* alpha-quartz SiO2 (P3221), Mg on Si's site next to a vacancy of O, charge +1, spin 1/2, about C1 symmetry, nucleus: O with 1 Si at 1.57 Å and 1 Mg at 1.80 Å, 3.14 Å from the atom with the most spin: r2SCAN on HSE06 geometries (remark: HSE06, which gave the structure, may spread the hole too far) ¹⁷O quadrupolar coupling constant CQ -2.32 MHz, spin density integrated over the atom's Voronoi cell 0.075 electrons
* monoclinic HfO2 (P21/c), Sc on Hf's site, charge 0, spin 1/2, about C1 symmetry, nucleus: O with 3 Hf at 2.04 to 2.19 Å, 2.7 Å from the atom with the most spin: PBEsol on HSE06 geometries (remark: a lower, rearranged state exists; the sign means little, as η is near 1) ¹⁷O quadrupolar coupling constant CQ -1.39 MHz